Ga2TeSe, freestanding sheet, uniaxially strained by +2% along a shortest lattice vector, transverse dimensions unchanged | PET-OMat-S (machine-learned potential) (remark: without LO-TO splitting) | highest-frequency Γ mode without LO–TO splitting: 274 1/cm